Calculated properties

According to transition-state theory on rev-vdW-DF2//r2SCAN+rVV10, the reaction O-H* + Ru(acac)3 → O-Ru(acac)2* + Hacac (Ru(acac)3 = tris(acetylacetonato)ruthenium) at a full inhibitor layer of acetic acid (bound by AcOH + OH* → C2H3O2* + H2O; 3.4 per nm²), less one molecule per cell, on amorphous SiO2 surface bearing 4.1 OH groups per nm² (1.45 nm² cell, gas at 10 Pa) (remark: not checked against measurements; crowded by its periodic images; from a constrained structure, not a true saddle; one patch of a glass that a learned potential made; the slab has a lower form; the top may be a constrained point on the way into the layer; with estimated vibrations) has a log10 of the net rate per site in s⁻¹, ignoring competing reactions (150 °C) of -15.4, a log10 of the net rate per site in s⁻¹, ignoring competing reactions (250 °C) of -13.4 and a log10 of the net rate per site in s⁻¹, ignoring competing reactions (350 °C) of -12.0.
At the transition-state theory on optB88-vdW//r2SCAN+rVV10 level, the reaction O-H* + Mo(PhEt)2 → O-Mo(PhEt)(PhEt·H)* (Mo(PhEt)2 = bis(ethylbenzene)molybdenum) on amorphous Al2O3 surface bearing 7.2 OH groups per nm² (2.22 nm² cell, gas at 10 Pa) (remark: r2SCAN+rVV10 missed its lab check on sticking probabilities; a lower path may exist; one patch of a glass that a learned potential made; other bonds change too; the product can fall back, so it assumes a further step that takes 1 s; the slab has a lower form) shows a log10 of the net rate per site in s⁻¹, ignoring competing reactions (150 °C) of -3.4, a log10 of the net rate per site in s⁻¹, ignoring competing reactions (250 °C) of -5.2, a log10 of the net rate per site in s⁻¹, ignoring competing reactions (350 °C) of -7.0 and a log10 of the net rate per site in s⁻¹, ignoring competing reactions (450 °C) of -8.3.
At the transition-state theory on ωB97M-V//r2SCAN+rVV10 level, the reaction [C4H10O3P]* + Ru(tmm)(CO)3 → [C4H10O3P]Ru(tmm)(CO)2* + CO (Ru(tmm)(CO)3 = tricarbonyl(trimethylenemethane)ruthenium) at a full inhibitor layer of butylphosphonic acid (bound by BuPO3H2 + OH* → PC4H10O3* + H2O; 3.3 per nm²), less one molecule per cell, on amorphous HfO2 surface bearing 6.7 OH groups per nm² (1.19 nm² cell, gas at 10 Pa) (remark: not checked against measurements; an unconfirmed saddle; one patch of a glass that a learned potential made; the separated products may be too high; with estimated vibrations) shows a log10 of the net rate per site in s⁻¹, ignoring competing reactions (150 °C) of -11.1, a log10 of the net rate per site in s⁻¹, ignoring competing reactions (250 °C) of -9.0 and a log10 of the net rate per site in s⁻¹, ignoring competing reactions (350 °C) of -7.6.
At the transition-state theory on rev-vdW-DF2//r2SCAN+rVV10 level, the reaction N-H* + Ta(NtBu)(NMe2)3 → N-Ta(NHtBu)(NMe2)3* (Ta(NtBu)(NMe2)3 = (tert-butylimido)tris(dimethylamido)tantalum) on amorphous Si3N4 surface with 4.3 NH2 nm⁻² and 4.3 NH nm⁻² (1.16 nm² cell, gas at 10 Pa) (remark: this method missed its lab check on sticking probabilities; crowded by its periodic images; its edge-sharing tetrahedra may be unusually reactive; one patch of a glass that a learned potential made; the product can fall back, so it assumes a further step that takes 1 s; the slab has a lower form; with estimated vibrations) shows a log10 of the net rate per site in s⁻¹, ignoring competing reactions (150 °C) of -3.2, a log10 of the net rate per site in s⁻¹, ignoring competing reactions (250 °C) of -5.9, a log10 of the net rate per site in s⁻¹, ignoring competing reactions (350 °C) of -7.7 and a log10 of the net rate per site in s⁻¹, ignoring competing reactions (450 °C) of -9.1.
At the transition-state theory on r2SCAN+rVV10 level, the reaction SiH3(NiPr2) → SiH3* + NiPr2* (SiH3(NiPr2) = (diisopropylamino)silane) on clean W(110) (1.13 nm² cell, gas at 10 Pa) (remark: this method missed its lab check on sticking probabilities; the product can fall back, so it assumes a further step that takes 1 s; with estimated vibrations) shows a log10 of the net rate per site in s⁻¹, ignoring competing reactions (150 °C) of -1.1, a log10 of the net rate per site in s⁻¹, ignoring competing reactions (250 °C) of -0.8, a log10 of the net rate per site in s⁻¹, ignoring competing reactions (350 °C) of -0.7 and a log10 of the net rate per site in s⁻¹, ignoring competing reactions (450 °C) of -0.5.
At the transition-state theory on rev-vdW-DF2//r2SCAN+rVV10 level, the reaction O-H* + Ge2H6 → O-GeH3* + GeH4 on a-Si2N2O with NH2, OH and NH surface densities of 1.7, 3.4 and 3.4 nm⁻² (1.18 nm² cell, gas at 10 Pa) (remark: this method missed its lab check on sticking probabilities; a lower path may exist; its edge-sharing tetrahedra may be unusually reactive; one patch of a glass that a learned potential made; the saddle may be that of another motion; the slab has a lower form; with estimated vibrations) shows a log10 of the net rate per site in s⁻¹, ignoring competing reactions (150 °C) of -15.7, a log10 of the net rate per site in s⁻¹, ignoring competing reactions (250 °C) of -12.8, a log10 of the net rate per site in s⁻¹, ignoring competing reactions (350 °C) of -10.8 and a log10 of the net rate per site in s⁻¹, ignoring competing reactions (450 °C) of -9.3.
At the transition-state theory on optB88-vdW//r2SCAN+rVV10 level, the reaction Hf(NMe2)4 → C8H23HfN4* + H* (by C-H scission; Hf(NMe2)4 = tetrakis(dimethylamido)hafnium) at a full inhibitor layer of acetic acid (bound by AcOH → C2H3O2* + ½ H2; 7.6 per nm²) on clean Ru(0001) (1.57 nm² cell, gas at 10 Pa) (remark: not checked against measurements; a higher saddle may lie on the way; a product has no bond to the surface, and might desorb; assumes that the H is carried off; the inhibitors move aside, over an unknown barrier; with estimated vibrations) shows a log10 of the net rate per site in s⁻¹, ignoring competing reactions (150 °C) of -31.4, a log10 of the net rate per site in s⁻¹, ignoring competing reactions (250 °C) of -26.7 and a log10 of the net rate per site in s⁻¹, ignoring competing reactions (350 °C) of -23.5.
According to transition-state theory on optB88-vdW//r2SCAN+rVV10, the reaction MoO2Cl2 → MoO2Cl2* (between the inhibitors) at a full inhibitor layer of ethanethiol (bound by EtSH → C2H5S* + ½ H2; 5.9 per nm²), less one molecule per cell, on bare Mo(110) (1.54 nm² cell, gas at 10 Pa) (remark: not checked against measurements; from a constrained structure, not a true saddle; the adsorbed precursor is ionized, so this holds only at about one per cell; the top may be a constrained point on the way into the layer; with estimated vibrations) has a log10 of the net rate per site in s⁻¹, ignoring competing reactions (250 °C) of 4.2, a log10 of the net rate per site in s⁻¹, ignoring competing reactions (400 °C) of 4.2 and a log10 of the net rate per site in s⁻¹, ignoring competing reactions (550 °C) of 4.1.
At the transition-state theory on optB88-vdW//r2SCAN+rVV10 level, the reaction Ru(dmbd)(CO)3 → Ru(dmbd)(CO)2* + CO* (Ru(dmbd)(CO)3 = tricarbonyl(2,3-dimethylbutadiene)ruthenium) at a full inhibitor layer of acetic acid (bound by AcOH → C2H3O2* + ½ H2; 6.7 per nm²), less one molecule per cell, on clean Cu(111) (1.48 nm² cell, gas at 10 Pa) (remark: not checked against measurements; a higher saddle may lie on the way; a product has no bond to the surface, and might desorb; a surface atom is drawn up, over an unknown barrier; an unconfirmed saddle; the product can fall back, so it assumes a further step that takes 1 s; with estimated vibrations) shows a log10 of the net rate per site in s⁻¹, ignoring competing reactions (150 °C) of -23.6, a log10 of the net rate per site in s⁻¹, ignoring competing reactions (250 °C) of -22.3 and a log10 of the net rate per site in s⁻¹, ignoring competing reactions (350 °C) of -21.3.
According to transition-state theory on r2SCAN+rVV10, the reaction HfCl4 → HfCl4* (between the inhibitors) at a full inhibitor layer of (dimethylamino)trimethylsilane (bound by SiMe3(NMe2) → SiC5H14N* + ½ H2; 2.0 per nm²) on bare Co(0001) (1.47 nm² cell, gas at 10 Pa) (remark: not checked against measurements; from a constrained structure, not a true saddle; the inhibitors move aside, over an unknown barrier; the product can fall back, so it assumes a further step that takes 1 s; the top may be a constrained point on the way into the layer; with estimated vibrations) has a log10 of the net rate per site in s⁻¹, ignoring competing reactions (150 °C) of 4.1, a log10 of the net rate per site in s⁻¹, ignoring competing reactions (250 °C) of 3.7 and a log10 of the net rate per site in s⁻¹, ignoring competing reactions (350 °C) of 2.7.
At the transition-state theory on HSE06-D3(BJ)//r2SCAN+rVV10 level, the reaction C6H11O* + H* → C6H12O at a full inhibitor layer of 3-hexyne (bound by hexyne + H* → C6H11*; 3.0 per nm²) on hydroxylated m-ZrO2(-111) slab carrying 4.5 bridging OH per nm² (1.33 nm² cell) (remark: r2SCAN+rVV10 missed its lab check on layers' densities and losses; the loss may only thin the layer) shows a log10 of the net rate per site in s⁻¹, ignoring competing reactions (150 °C) of -7.6, a log10 of the net rate per site in s⁻¹, ignoring competing reactions (250 °C) of -2.5, a log10 of the net rate per site in s⁻¹, ignoring competing reactions (350 °C) of 1.0 and a log10 of the net rate per site in s⁻¹, ignoring competing reactions (450 °C) of 3.4.
At the transition-state theory on optB88-vdW//r2SCAN+rVV10 level, the reaction HfI4 → HfI3* + I* on amorphous Ta2O5 surface bearing 4.7 OH groups per nm² (1.27 nm² cell, gas at 10 Pa) (remark: r2SCAN+rVV10 missed its lab check on sticking probabilities; a lower path may exist; includes a surface proton's move; one patch of a glass that a learned potential made; the product can fall back, so it assumes a further step that takes 1 s; the saddle covers only part of the step; the slab has a lower form; with estimated vibrations) shows a log10 of the net rate per site in s⁻¹, ignoring competing reactions (150 °C) of -6.9, a log10 of the net rate per site in s⁻¹, ignoring competing reactions (250 °C) of -5.9, a log10 of the net rate per site in s⁻¹, ignoring competing reactions (350 °C) of -5.2 and a log10 of the net rate per site in s⁻¹, ignoring competing reactions (450 °C) of -4.7.
According to transition-state theory on HSE06-D3(BJ)//r2SCAN+rVV10, the reaction [C4H9O3P]H* + MoO2Cl2 → [C4H9O3P]MoO2Cl* + HCl at a full inhibitor layer of butylphosphonic acid (bound by BuPO3H2 + OH* → PC4H10O3* + H2O; 3.4 per nm²) on amorphous TiO2 surface bearing 4.1 OH groups per nm² (1.46 nm² cell, gas at 10 Pa) (remark: not checked against measurements; a chelated product may be lower; from a constrained structure, not a true saddle; one patch of a glass that a learned potential made; the products lie above the transition state; the separated products may be too high; with estimated vibrations) has a log10 of the net rate per site in s⁻¹, ignoring competing reactions (250 °C) of -0.6, a log10 of the net rate per site in s⁻¹, ignoring competing reactions (400 °C) of 0.0 and a log10 of the net rate per site in s⁻¹, ignoring competing reactions (550 °C) of 0.4.
According to transition-state theory on rev-vdW-DF2//r2SCAN+rVV10, the reaction OH* + AcOH → OAc* + H2O (AcOH = acetic acid) on Cu2O(100) with bridging OH at an areal density of 5.6/nm², standing in for copper's native oxide (1.43 nm² cell, gas at 10 Pa) (remark: this method missed its lab check on sticking probabilities) has a log10 of the net rate per site in s⁻¹, ignoring competing reactions (150 °C) of 2.8, a log10 of the net rate per site in s⁻¹, ignoring competing reactions (250 °C) of 2.2, a log10 of the net rate per site in s⁻¹, ignoring competing reactions (350 °C) of 1.7 and a log10 of the net rate per site in s⁻¹, ignoring competing reactions (450 °C) of 1.5.